{"compound": "La2PtSi3", "space_group": "P6/mmm, No. 191", "method": "r²SCAN", "electrical resistivity at 300 K [μΩ cm]": 75.5}
{"compound": "pentaniobium trisilicide", "space_group": "I4/mcm, No. 140", "method": "r²SCAN", "electrical resistivity at 300 K [μΩ cm]": 25.4, "observed": "resistivity = 40 μΩ cm"}